cubic SnTe was studied in r2SCAN+rVV10, where its density equals 6.41 g/cm³, its energy above competing phases equals -42 meV/atom and its cohesive energy equals 3.24 eV/atom. Measurements on it find a density of 6.45 g/cm³ (298 K) and a cohesive energy of 568 kJ/mol (heats of formation).